## Ca7Sb3O2 (space group I4/mmm), on the lattice of Ca7Bi3O2
r2SCAN meta-GGA results
bulk modulus: 44 GPa

## strontium gallium fluoride SrGaF<sub>5</sub> (space group #71)
PET-MAD-S 1.6 (machine-learned potential) results
bulk modulus: 76 GPa